First-principles data

Calculations on the (11-20) surface of RbGeSbBr6 (P312) (7.2 Å film) with PBEsol+D3(BJ) (remark: doubtful: it includes the strain energy of another functional's geometry) yield a specific surface energy of 0.22 J/m².
Calculations on the (100) surface plane of RbLiZnO2 (#12) (14.3-Å-thick slab) with DFT (r2SCAN) yield a specific surface energy of 0.63 J/m².
With DFT (PBEsol), we obtain for the (010) surface plane of ScZr2Au6 (#12) (15.3-Å-thick slab) a specific surface energy of 1.11 J/m².
With rMS-RPBEl, we obtain for the (110) surface of MoPt (Pmma) (8.1 Å film) (remark: doubtful: it includes the strain energy of another functional's geometry) a specific surface energy of 2.90 J/m².
Calculations on the (11-20) surface plane of potassium chromite (KCrO2) (#194) (7.6-Å-thick slab) with MACE-MPA-0 (machine-learned potential) (remark: not the ground state) yield a specific surface energy of 0.97 J/m².
Calculations on the (001) surface plane of FeBi2F8 (#12) (8.8-Å-thick slab) with DFT (PBEsol) yield a specific surface energy of 0.32 J/m².
Calculations on the (0001) surface of NiCu2Sn4 (R-3m) (8.8 Å film) with r2SCAN+rVV10 yield a specific surface energy of 0.98 J/m².
With MACE-MPA-0 (machine-learned potential), we obtain for the (110) surface of HfGe2 (Cmcm) (11.0 Å film) a specific surface energy of 1.57 J/m².
With DFT (LDA), we obtain for the (100) surface of Co2PtSi2 (P4/mbm) (6.6 Å film) (remark: doubtful: it includes the strain energy of another functional's geometry) a specific surface energy of 2.67 J/m².
With DFT (PBEsol), we obtain for the (100) surface of RbIn4I5 (I4/m) (10.9 Å film) a specific surface energy of 0.10 J/m².
Calculations on the (100) surface of WPd3 (I4/mmm) (5.8 Å film) with EAM (force field) yield a specific surface energy of 1.72 J/m².
Calculations on the (10-10) surface plane of Y2Pt4InGa (#164) (3.8-Å-thick slab) with hybrid DFT (HSE06) (remark: doubtful: it includes the strain energy of another functional's geometry) yield a specific surface energy of 1.81 J/m².